Calculated properties

| Formula | Space group | Case | Method | Remark | Result |
|---|---|---|---|---|---|
| niobium nitride | Fm-3m | under a constant hydrostatic pressure of 4 GPa, in shear on (110) along [1-10], other stresses relaxed, stress and strain counted from the hydrostatic state | DFT-r2SCAN | in r2SCAN the structure is unstable, or nearly so, even before it's strained | minimum Nb–N distance at maximum stress among atoms that are neighbors in the unstrained crystal 2.09 Å; d<sub>max</sub>(Nb–N) at peak stress over pairs that are neighbors at zero strain 2.46 Å |
| MgO | Fm-3m | Ni on Mg's site, charge 0, spin 1, about Oh symmetry, nucleus: Mg with 6 O at 2.10 Å, 4.21 Å from the atom with the most spin, mean of 6 alike | DD-PBE0 on HSE06 geometries | - | C<sub>Q</sub>(²⁵Mg) 0.39 MHz; site spin magnetisation (Voronoi-cell integration) 0.003 electrons |